First-principles data

ordered In1.5Al0.5Se3 (R3), (0001)-plane biaxial strain: +1.5%, cell clamped out of plane
functional: PBEsol
remark: without LO-TO splitting
highest-frequency Γ mode without LO–TO splitting: 247 cm-1

SrNiSi (P4/nmm)
functional: r2SCAN
remark: without LO-TO splitting
highest-frequency Γ mode without LO–TO splitting: 359 cm-1